Computed values

Task: estimate the r2SCAN+rVV10 result for Si(OEt)4 adsorbed on bare Mo(110) (not dissociated, surface concentration 0.89E14 cm-2) (remark: partly dissociated, with a bond stretched by over 18%).
Answer: slab deformation energy 0.20 eV, adsorbate contribution to the deformation energy 4.14 eV, interaction term of the adsorption energy, with adsorbate and surface in their deformed geometries -6.67 eV and Ec^nl contribution to E_ads -1.12 eV

Q: What does DFT-HSE06 give for the B–Mg complex (B(Si)–Mg(Si)) in α-quartz silica (charge 0, spin 1/2, about C1 symmetry, nucleus: Si with 4 O at 1.57 to 1.66 Å, 4.27 Å from the atom with the most spin) (remark: the isotropic part lacks core polarization)?
A: The ²⁹Si isotropic hyperfine coupling constant is -0.60 MHz and the ²⁹Si anisotropic HFCC A_aniso (A∥ = A_iso + 2A_aniso) is -0.25 MHz.

Q: What does r2SCAN+rVV10 give for the etch reaction NiO(s) + 2 CH3OH(g) → Ni(OCH3)2(g) + H2O(g) of NiO bulk (Fm-3m)?
A: The overall reaction energy, normalized per atom removed is 2.51 eV.

Task: estimate the transition-state theory on rev-vdW-DF2//r2SCAN+rVV10 result for the reaction Mo(NtBu)2(NMe2)2 → C12H29MoN4* + H* (by C-H scission, with the H going to the surface's N; Mo(NtBu)2(NMe2)2 = bis(tert-butylimido)bis(dimethylamido)molybdenum) on clean TiN(100) (in-plane cell area 1.78 nm², pressure of the gas 10 Pa) (remark: this method missed its lab check on sticking probabilities; other bonds change too; with estimated vibrations).
Answer: log10(k/s⁻¹) from the adsorbed state at 250 °C -3.7

Q: What does DD-PBE0 on HSE06 geometries give for In on Si's site next to Zn on Si's site in diamond cubic Si (Fd-3m) (charge 0, spin 1/2, about Cs symmetry, nucleus: Si with 4 Si at 2.36 to 2.37 Å, 3.82 Å from the atom with the most spin, mean of 2 alike) (remark: the cell is far too small for this state; the isotropic part lacks core polarization)?
A: The ²⁹Si isotropic hyperfine coupling constant is -4.08 MHz and the ²⁹Si anisotropic HFCC A_aniso (A∥ = A_iso + 2A_aniso) is -2.37 MHz.

Task: estimate the r2SCAN+rVV10 result for Ga-doped wurtzite Al0.75Sc0.25N with Ga on 8.33% of cation sites ((0001) film, -1% epitaxial strain, one Al32Sc12Ga4N48 SQS supercell).
Answer: crystallographic density 3.639 g/cm^3, effective IR-active phonon frequency for E ⊥ c 628 cm-1 and effective polar-mode frequency along the c-axis 535 cm-1

Task: estimate the PBE0-D3(BJ) result for the gas-phase reaction SiH3(SMe) → SiH2 + MeSH (remark: not checked against measurements).
Answer: ΔH(298 K) of reaction 291.4 kJ mol⁻¹ and reaction entropy change at 298 K, 1 bar 150 J/(mol K)

Q: What does harmonic transition-state theory on rev-vdW-DF2 give for the reaction Al(CH3)F* → Al(CH3)* + F* on Al-terminated Al3Ti(110) (remark: this method missed its lab check on barriers)?
A: The log10 of the forward rate constant in s⁻¹ at 200 °C is 7.8, the log10 of the forward rate constant in s⁻¹ at 300 °C is 8.8, the log10 of the forward rate constant in s⁻¹ at 400 °C is 9.4 and the log10 kb (s⁻¹ per site, unit coverages) at 300 °C is 12.0.

Q: What does r2SCAN with HSE06 band edges give for Br on Ge's site in GeSi3 (P-4m2) (an ordered alloy, in the growth that favours it most, with chemical potentials relative to the elements of -1.15 eV for Br and 0 eV for Ge) (remark: the defect may not keep this charge in a larger cell; not checked against measurements)?
A: The formation energy at the VBM for charge state +2 is 3.66 eV.

Task: estimate the RPBE on rescaled r2SCAN geometries result for the bound F–vacancy pair, with the vacancy on the Ti site, in orthorhombic titanium disilicide (TiSi2) (Fddd) (remark: not checked against measurements).
Answer: log₁₀ cv for 50% F trapping at 100 °C (cv in vacancies per host atom) -25.2, log₁₀ cv for 50% F trapping at 400 °C (cv in vacancies per host atom) -14.2 and log₁₀ cv for 50% F trapping at 800 °C (cv in vacancies per host atom) -9.1

Q: What does scalar-relativistic Hartree-Fock give for an isolated pair of neutral Sn and Pb atoms (lowest electronic state found, relative to the separate atoms) (remark: not checked against measurements)?
A: The pair potential V(r) at r = 0.9 Å is 569.4 eV, the pair potential V(r) at r = 1 Å is 365.1 eV and the pair potential V(r) at r = 1.1 Å is 233.6 eV.

Q: What does ωB97X-D3(BJ) give for the gas-phase reaction CH3CH2SH + SiH(NH2)3 → H2 + Si(NH2)3(SCH2CH3) (second reactant: a molecular model of a hydride on nitride; surface modeled: silicon nitride)?
A: The ΔSr(T = 298 K, P = 1 bar) is -60.0 J/(mol K) and the zero-point energy correction to the reaction enthalpy is -11.9 kJ mol⁻¹.

Q: What does scalar-relativistic CCSD(T) give for the isolated neutral Li–Pb diatomic system (b = 0 trajectory on the lowest electronic state found, as a function of relative translational energy) (remark: not checked against measurements; lacks spin-orbit coupling, which matters here)?
A: The distance of closest approach at 1 eV is 1.826 Å, the distance of closest approach at 3 eV is 1.661 Å, the distance of closest approach at 10 eV is 1.373 Å, the distance of closest approach at 30 eV is 1.083 Å and the distance of closest approach at 100 eV is 0.800 Å.

Q: What does PBEsol + non-self-consistent spin-orbit coupling on rescaled r2SCAN geometries give for a freestanding [110]-oriented nanowire, 0.8 nm in diameter, of cubic tungsten (W) (Im-3m) (14 atoms per unit cell, T = 300 K, transport along the wire axis) (remark: not checked against measurements; functionals differ widely on its moments; the k-mesh may miscount a channel)?
A: The ballistic conductance Gb is 3.86 G₀, the specific ballistic conductance Gb/A is 0.606 ×10¹⁵ S/m², the ballistic conductance per unit area normalised by its bulk value is 0.736 and the conductivity ratio σ/σ_bulk assuming equal, constant relaxation times is 0.174.

Task: estimate the DFT-HSE06 result for the Al–N complex (Al(Zr)–N(O)) in monoclinic HZO (HfZrO4) (Pc) (alloy with ordered site occupancies, energetically preferred defect structure taken separately for each charge) (remark: the supercell may bias an open shell's anisotropy; not checked against measurements).
Answer: ΔE_form at ε_vol = -1.5% (hydrostatic), q = +3, EF at VBM 29 meV, ΔE_form at ε_vol = +1.5% (hydrostatic), q = +3, EF at VBM -51 meV, E_form(ε_biax = -2%) − E_form(ε_biax = 0), (001) plane, q = +3, EF = EV 89 meV, E_form(ε_biax = +2%) − E_form(ε_biax = 0), (001) plane, q = +3, EF = EV -210 meV, formation energy relative to the unstrained crystal at -1% strain under [100] uniaxial stress, charge +3, Fermi energy at the valence band edge 60 meV and formation energy relative to the unstrained crystal at +1% strain under [100] uniaxial stress, charge +3, Fermi energy at the valence band edge -55 meV

Task: estimate the r2SCAN + SOC + Boltzmann transport with a constant mean free path result for ScCu4Sn (F-43m) (r2SCAN structure) (remark: the same calculation in r2SCAN missed its lab check; the lattice has imaginary phonons at 295 K in one or more functionals).
Answer: ordinary low-field Hall coefficient RH at 295 K (negative for electrons) -2.30 ×10⁻¹⁰ m³/C

Task: estimate the r2SCAN on PBEsol geometries result for substitutional Ar on the Rh site at the 1/2⟨110⟩ 60° dislocation in cubic rhodium (Rh) (Fm-3m) (1/2⟨110⟩(111) slip system, dislocation line along ⟨110⟩, one defect every 8.0 Å along the dislocation) (remark: this method missed its lab check in other metals; relaxed with another moment than this method's).
Answer: Eb to the dislocation, positive if attractive 1.45 eV

Task: estimate the LAK on r2SCAN geometries result for a Ga atom (bonded to 5 O; 2.12 Å from the defect) at an O vacancy (charge +2; the missing O was bonded to 3 Ga; nearest metals Ga at 2.0 Å, Ga at 2.1 Å, Ga at 2.7 Å, Ga at 3.0 Å and Ga at 3.0 Å) in amorphous Ga2O3 (a-Ga2O3) (remark: such values missed their lab check; a learned potential made the glass).
Answer: ⁷¹Ga QCC (C_Q) 26.6 MHz

Task: estimate the HSE06 ΔSCF on r2SCAN+rVV10 geometries result for an F atom (bonded to Si; F-Si 1.66 Å) of intact adsorbed SiF4 on non-crystalline InGaZnO4 carrying 6.9 OH per nm² of surface (adsorbed at a surface density of 0.86 × 10¹⁴ per cm²) (remark: its lab check passed, but had no case like this; one small patch, and a learned potential made the glass; the surface is metastable, as it has a lower form; a bond of the surface opens).
Answer: F 1s binding energy (referenced to the vacuum level of the adsorbate-free surface, calibrated to one measured line) 691.52 eV

Q: What does HSE06 ΔSCF on r2SCAN+rVV10 geometries give for an O atom (in CHO2; bonded to C, and to Al of the surface) of reacted HCOOH (split into CHO2 (on Al) and H (on O)) on bare, unpassivated (0001) surface of the α polymorph of Al2O3 (adsorbed at a surface density of 0.73 × 10¹⁴ per cm²) (remark: not checked against measurements; other products may be lower)?
A: The chemical shift ΔEb of the oxygen 1s binding energy relative to oxygen bonded to carbon in HCOOH vapour is -1.65 eV.

Task: estimate the DFT-r2SCAN result for an O vacancy near the interface of Al2O3 on cation-terminated In0.5Ga0.5As(001) (4.5 Å into the amorphous Al2O3 from interface 2, the lower cation-terminated (001) face of In0.5Ga0.5As against Al2O3, at a site bonded to 3 Al, Fermi level at the VBM of In0.5Ga0.5As, against O2 molecules) (remark: one site in one model; not checked against measurements).
Answer: defect formation energy in charge state 0 6.96 eV

Q: What does DFT-r2SCAN give for an O atom (bonded to 2 In and 2 Zn; 2.61 Å from the defect) at an O vacancy holding two H (charge 0; as two H on metals; the missing O was bonded to 1 In, 1 Ga and 2 Zn; nearest metals In at 1.9 Å, Ga at 2.0 Å, Zn at 2.1 Å, Zn at 2.2 Å and Zn at 3.6 Å) in amorphous InGaZnO_x (In/Ga/Zn molar ratio 2/1/1) (remark: such values missed their lab check; a learned potential made the glass)?
A: The oxygen-17 quadrupolar coupling C_Q is -2.43 MHz and the EFG asymmetry parameter η is 0.59.

Q: What does r2SCAN+rVV10 give for one Ar atom in organosilicate glass (SiCOH) with two methyl groups to three Si (modelled as Si27C18O45H54) (at one cell's bottleneck, centred 1.14 Å from the nearest atom of the undisturbed glass, closest contact Ar to H 2.66 Å, at the transition state) (remark: the glass is a bond-switching model)?
A: The highest harmonic vibrational wavenumber of the guest in the rigid glass is 150 cm-1 and the 2nd highest harmonic normal-mode frequency of the gas species with the glass network fixed is 100 cm-1.

Q: What does optB88-vdW//PBE0-D3(BJ) give for the gas-phase reaction AlCp → Al + Cp (remark: not checked against measurements)?
A: The enthalpy change for the reaction at 298 K is 372.4 kJ mol⁻¹.

Q: What does r2SCAN with HSE06 band edges give for a S-on-O substitution in anatase (titanium dioxide) (remark: a further charge may be stable)?
A: The max. stable charge state q is 6 e and the lowest stable charge state q is 0.00 e.

Task: estimate the r2SCAN+rVV10 result for a surface Ru atom (bonded to H, O and 9 Ru; 1.1 Å below the adsorbate-free surface's top heavy atom) beside the adsorbed product of the step Ru(EtCp)2 → C14H17Ru* + H* (Ru(EtCp)2 dissociates at a C-H bond of an ethyl's CH3) on Ru(0001), with a quarter layer of O in hcp hollows (2×2) (coverage 0.99 per nm²) (remark: the product may have lower forms).
Answer: r(Ru-H) 1.90 Å, r(Ru-O) 2.02 Å, shortest Ru–Ru bond length 2.59 Å and d_max(Ru–Ru) 2.81 Å

Q: What does DD-RSH-CAM give for a B-on-As substitution in aluminum arsenide (AlAs)?
A: The B–Al nearest-neighbour bond length for charge 0 is 2.13 Å, the boron displacement from the lattice site in the 0 charge state is 0.16 Å, the B–Al nearest-neighbour bond length for charge -2 is 2.08 Å and the boron displacement from the lattice site in the -2 charge state is 0.03 Å.

Q: What does r2SCAN ΔSCF give for an As-on-O substitution in zinc oxide (ZnO) (charge -1, atom: O with 4 Zn at 1.95 to 2.00 Å, 3.4 Å from the defect) (remark: such values missed their lab check)?
A: The O 1s core-level binding energy shift from the defect-free crystal is -0.60 eV, the O 1s initial-state CLS vs. defect-free bulk is -0.52 eV and the core-hole screening component of the oxygen 1s XPS chemical shift vs. the defect-free crystal is -0.08 eV.

Task: estimate the RPBE on r2SCAN geometries result for Al replacing Sc at an intrinsic superlattice stacking fault with (111) fault plane in cubic scandium trialuminide (Al3Sc) (Pm-3m) (1/3[-1-12] translation across the fault plane) (remark: not checked against measurements).
Answer: segregation energy at the site closest to the fault plane (negative = bound) -0.332 eV

Q: What does DFT-r2SCAN give for cubic boron arsenide (BAs) (F-43m) (under (111)[11-2] shear, all other stress components relaxed)?
A: The B-As bond length (most elongated bond of this type) under a shear strain of 17.5% is 2.106 Å, the B-As bond length (most elongated bond of this type) under a shear strain of 21% is 2.119 Å, the B-As bond length (most elongated bond of this type) under a shear strain of 24.5% is 2.132 Å, the B-As bond length (most elongated bond of this type) under a shear strain of 28% is 2.147 Å, the B-As bond length (most elongated bond of this type) under a shear strain of 31.5% is 2.163 Å and the B-As bond length (most elongated bond of this type) under a shear strain of 35% is 2.180 Å.

Task: estimate the RPBE on rescaled r2SCAN geometries result for an isolated 0.72 nm thick (100) slab of cubic nickel monoaluminide (NiAl) (Pm-3m) (5 atomic layers, Al-terminated on both sides, T = 300 K, transport along [011]) (remark: not checked against measurements; a slightly lower magnetic state may exist).
Answer: width-normalised ballistic conductance for a chemical potential shift of -0.2 eV 9.21 G₀/nm, width-normalised ballistic conductance for a chemical potential shift of -0.1 eV 10.7 G₀/nm, width-normalised ballistic conductance for a chemical potential shift of +0.1 eV 12.6 G₀/nm and width-normalised ballistic conductance for a chemical potential shift of +0.2 eV 12.8 G₀/nm

Task: estimate the transition-state theory on HSE06-D3(BJ)//r2SCAN+rVV10 result for (cyclopentadienyl)tris(dimethylamido)hafnium adsorbed on a full inhibitor layer of pyrrole (bound by pyrrole + OH* → C4H4N* + H2O; 3.3 per nm²), less one molecule per cell, on amorphous HfO2 with 6.7 OH per nm² (1.19 nm² cell) (remark: not checked against measurements; one patch of a glass that a learned potential made; with estimated vibrations).
Answer: Arrhenius activation energy for molecular desorption (250 °C) 1.48 eV, log10(k_des/s⁻¹) for molecular desorption at 150 °C 1.4, log10(k_des/s⁻¹) for molecular desorption at 250 °C 4.8 and log10(k_des/s⁻¹) for molecular desorption at 350 °C 7.1